DFT results

When the Ir-Sn-Pb compound IrSnPb in P4/nmm, No. 129 (superlattice with 1/1 periodicity) is calculated with mBEEF, the cell volume per atom is 22.4 Å^3/atom.